Simulation summary

monoclinic TbTm3(PO4)4 [Cm, #8] by r²SCAN → CBM effective mass 1.70 m_e
SrPd2GaAl [P4/nmm] by r²SCAN → ⟨q_Bader⟩(Sr) 1.41 e, ⟨q_Bader⟩(Pd) -1.53 e, ⟨q_Bader⟩(Ga) 0.17 e, ⟨q_Bader⟩(Al) 1.49 e